Calculated properties

| crystal | symmetry | case | functional | remark | result | lab value |
|---|---|---|---|---|---|---|
| Fe₃Mn₂ | C2/m, No. 12 | - | LDA | - | D(E) averaged from about 0.2 eV below to about 0.2 eV above E_F 1.637 states/eV per atom | - |
| HfWN2 | P-6m2 | - | PBEsol | - | atomic volume 10.8 Å3/atom | - |
| IrRuSi₄ | R-3m, No. 166 | (11-20) surface, film thickness 3.8 Å | PET-OMat-S (machine-learned potential) | - | E_surf 1.24 J/m2 | - |
| CHfNTi | R3m, No. 160 | - | AM05 | - | D(E) averaged from about 0.4 eV below to about 0.4 eV above E_F 0.295 states/eV per atom | - |
| Al₂CoRu | Fm-3m, No. 225 | Sn atom occupying an Al lattice site (Sn(Al)), on 1 of 16 sublattice sites | PBE | doubtful | D(E) averaged from about 0.4 eV below to about 0.4 eV above E_F 0.435 states/eV per atom | - |
| GaIn₃Se₂Te₂ | C2, No. 5 | (1 0 0) surface, film thickness 4.1 Å | HSE06 | doubtful: the cells may differ in a second way, such as a distortion that only some of them made, so their differences needn't come from the stated change | ionization energy 5.72 eV | - |
| CrN₅Ti₃Zr | I4mm, No. 107 | - | PBEsol | - | atomic volume 9.8 Å3/atom | - |
| marcasite FeTe2 | Pnnm | (010) surface, 6.2 Å film | PBEsol | - | mean nearest-neighbour distance 2.511 Å; slab thickness between the outermost nuclei 5.210 Å; minimum atomic pair distance r_min 2.498 Å | - |
| diniobium pentoxide (Nb₂O₅) | Pmmn, No. 59 | (0 1 0) surface, film thickness 19.3 Å | PBEsol | - | ionization energy 5.82 eV | Nb2O5 (phase not stated): ionisation energy = 7.79 eV |
| F₈PdPt | C2, No. 5 | (1 0 0) surface, film thickness 6.7 Å | PBE | - | electron affinity χ 8.57 eV | - |
| scheelite-type lead molybdenum oxide | - | (0 0 1) surface, film thickness 12.0 Å | HSE06@PBE | - | electron affinity χ 3.92 eV | - |
| MAX-phase CGeTi₂ | - | Al atom occupying a Ge lattice site (Al(Ge)), 12.5% Al doping | PBEsol | - | D(E) averaged from about 0.4 eV below to about 0.4 eV above E_F 0.391 states/eV per atom | - |
| trigonal tellurium | P3₁21, No. 152 | (0001) surface, film thickness 5.9 Å | HSEsol | doubtful | calculated lowest direct bandgap 1.212 eV | bulk Te (hexagonal, P3121): band gap = 0.34 eV |
| As₂GaIn₂Sb | Imm2, No. 44 | (1 0 0) surface, film thickness 4.3 Å | MACE-MPA-0 (machine-learned potential) | - | E_surf 0.38 J/m2 | - |
| S₅Se₃Sn₄ | P3m1, No. 156 | Ta atom occupying a Sn lattice site (Ta(Sn)) (site 2 of 4), 8.33% Ta doping | LDA | doubtful | cell spin magnetic moment 0.001 μ_B; largest on-site spin moment 0.000 μ_B | - |
| AlPd₄Zn | Pmn2₁, No. 31 | (1 0 0) surface, film thickness 8.1 Å | PBE | doubtful: it includes the strain energy of another functional's geometry | E_surf 1.41 J/m2 | - |
| MgO₂Zn | Cm, No. 8 | (0 1 0) surface, film thickness 4.9 Å | HSE06@PBE | - | calculated VBM–CBM gap 3.86 eV | Mg0.5Zn0.5O (alloy): band gap = 4.5 eV (film, metastable solid solution) |
| cadmium diiodide (CdI₂) | - | Tl atom occupying a Cd lattice site (Tl(Cd)) in a sheet, on 1 of 12 sublattice sites | rSCAN | doubtful: it includes the strain energy of another functional's geometry | ΔE_sub 1.11 eV | - |
| gadolinium monoantimonide (GdSb) | - | (001) film, thickness ≈ 9 Å, Y substituted for the outermost Gd | LDA | - | largest on-site spin moment 6.778 μ_B | - |
| Al₂GaInO₆ | R3, No. 146 | Zn atom occupying a Ga lattice site (Zn(Ga)), on 1 of 4 sublattice sites | PBE | - | ΔE_sub 2.81 eV | - |
| C₂GeN₄ | Pn-3m, No. 224 | - | WC | - | atomic volume 23.3 Å3/atom | - |
| CdHgTe₃Zn | Imm2, No. 44 | - | PBE | - | incompressibility 37 GPa | - |
| CdCl₄Zn | C2/m, No. 12 | - | PBE+D3(BJ) | - | average spacing between adjacent layers 5.856 Å | - |
| Mn₂O₈SSe | Amm2, No. 38 | - | LDA+U | doubtful: it includes the strain energy of another functional's geometry | energy of mixing ΔE_mix (reference states: MnSO₄ and MnSeO₄, both in space group Cmcm) 5.405 meV/atom | - |
| CSi₃ | R3m, No. 160 | (11-20) surface, film thickness 4.9 Å | r2SCAN | - | work function Φ 5.20 eV | - |
| Cd₄MgS₆Zn | P3m1, No. 156 | Hg atom occupying a Cd lattice site (Hg(Cd)) (site 3 of 4), on 1 of 16 sublattice sites | LDA | doubtful: it includes the strain energy of another functional's geometry | ΔE_sub 0.82 eV | - |
| wurtzite zinc telluride | - | (11-20) surface, film thickness 12.8 Å | PBEsol | - | electron affinity χ 3.37 eV | ZnTe (F-43m): electron affinity = 3.5 eV (approximate value) |
| metallic silver (Ag) | - | (111) film, thickness ≈ 7 Å, Fe substituted for the outermost Ag | PBE | - | work function Φ 4.33 eV | - |
| rock-salt sodium fluoride | Fm-3m, No. 225 | (1 1 0) surface, film thickness 11.3 Å | HSE06@PBE | - | electron affinity χ 1.07 eV | - |
| CdSiO3 | C2/m | (100) surface, 6.7 Å film | PBE | - | E_surf 0.08 J/m2 | - |
| MgAu2Al | P63/mmc | (10-10) surface, 11.5 Å film | PBE | - | mean nearest-neighbour distance 2.656 Å; slab thickness between the outermost nuclei 9.981 Å; minimum atomic pair distance r_min 2.555 Å | - |
| HLi₄P | I4₁/a, No. 88 | - | r2SCAN | - | calculated VBM–CBM gap 1.50 eV | - |